First-principles data

Compound & Symmetry & Theory & Calculated bandgap with any SOC correction, minus the depth of the hole polaron level [eV] \\
\hline
LaY$_2$Ag$_3$F$_{12}$ & P3 & derived from HSE06, and from the study of self-trapping (r²SCAN, with the carrier's self-interaction removed), with any spin-orbit correction & 1.17 \\
Ga(OH)$_2$F & P2$_1$/c & derived from HSE06, and from the study of self-trapping (r²SCAN, with the carrier's self-interaction removed), with any spin-orbit correction & 2.20 \\
BaHI & P4/nmm & derived from HSE06, and from the study of self-trapping (r²SCAN+rVV10, with the carrier's self-interaction removed), with any spin-orbit correction & 0.65 \\
cubic perovskite SrGeO$_3$ & - & derived from HSE06, and from the study of self-trapping (r²SCAN, with the carrier's self-interaction removed), with any spin-orbit correction & 1.12 \\
PCl$_3$ & Pnma & derived from HSE06, and from the study of self-trapping (r²SCAN+rVV10, with the carrier's self-interaction removed), with any spin-orbit correction & 3.50 \\
Mg$_3$Zn$_5$Mo$_8$O$_{31}$(O$_2$) & Pm & derived from HSE06, and from the study of self-trapping (r²SCAN, with the carrier's self-interaction removed), with any spin-orbit correction & 2.32 \\
Na$_8$Al$_6$HSi$_6$O$_{26}$F & P1 & derived from HSE06, and from the study of self-trapping (r²SCAN, with the carrier's self-interaction removed), with any spin-orbit correction & 1.48 \\